First-principles data

Te$_5$Se (C2); PBEsol+D3(BJ) (remark: doubtful: it relaxed to a cell whose proportions differ from the given one's by over 8%); E$_{form}$ -0.01 eV per atom
InBP2 (R3m); PBE; E$_{form}$ 0.13 eV per atom
ramsdellite MnO$_2$; r2SCAN (remark: not the ground state; doubtful: it includes the strain energy of another functional's geometry); E$_{form}$ -1.98 eV per atom; vs experiment: formation enthalpy = -520.1 kJ/mol, or -1.797 eV/atom (orthorhombic, 298 K)
Sc2Se2Te (R-3m); r2SCAN (remark: doubtful: it includes the strain energy of another functional's geometry); E$_{form}$ -1.73 eV per atom
ferroelectric orthorhombic HfO$_2$; rSCAN (remark: doubtful: it includes the strain energy of another functional's geometry); E$_{form}$ -3.92 eV per atom; vs experiment: HfO2 (monoclinic, P21/c): formation enthalpy = -3.9547 eV/atom (298 K)
In2SeS (R3m), sheet, 1 layer; PET-OMat-S+D3(BJ) (machine-learned potential); E$_{form}$ -0.47 eV per atom
Sc$_3$In$_2$GaN$_6$ (P2/m); r2SCAN (remark: doubtful: it includes the strain energy of another functional's geometry); E$_{form}$ -1.06 eV per atom
Li8Ag4Bi3Sb (P-43m); MACE-MPA-0 (machine-learned potential); E$_{form}$ -0.39 eV per atom
NbMoSe$_4$ (Cm); PBE+D3(BJ); E$_{form}$ -0.76 eV per atom
HZn$_2$PO$_5$ (P$\bar{1}$); MACE-MPA-0 (machine-learned potential); E$_{form}$ -1.90 eV per atom
RuCuAl$_2$ (P4/mmm); PBE (remark: doubtful: it includes the strain energy of another functional's geometry); E$_{form}$ -0.49 eV per atom
Fe$_7$Co$_5$NiPt (Amm2); PBE; E$_{form}$ -0.03 eV per atom
ordered W$_{1.5}$Mo$_{1.5}$BP (Amm2); PBE; E$_{form}$ -0.23 eV per atom
HfSnSe$_2$Te$_2$ (Pm); PBE+D3(BJ); E$_{form}$ -0.62 eV per atom
akimotoite (MgSiO$_3$) (R$\bar{3}$); r2SCAN+rVV10 (remark: doubtful: it includes the strain energy of another functional's geometry); E$_{form}$ -3.06 eV per atom; vs experiment: formation enthalpy = -1509 kJ/mol (akimotoite, 298 K)
ScCuP$_2$ (P4/nmm); PBE; E$_{form}$ -0.81 eV per atom